When CaLaRh5As2 (space group P4/mmm) is calculated with r2SCAN, the reflectance at a wavelength of 450 nm is 47 %, the reflectance at a wavelength of 550 nm is 56 %, the reflectance at a wavelength of 633 nm is 61 % and the reflectance at a wavelength of 650 nm is 61 %.

When Pd6AlTe (space group P4/mmm) is calculated with r2SCAN, the unscreened free-electron (Drude) plasma energy is 3.19 eV, the lowest principal unscreened plasma frequency is 2.18 eV, the plasmonic quality factor −ε_1/ε_2 at 633 nm is 0.13, the solar absorptivity of the opaque material is 39 %, the fraction of daylight transmitted by a 10-nm-thick film is 17 % and the spectral extent of optical hyperbolicity is 0.00 eV.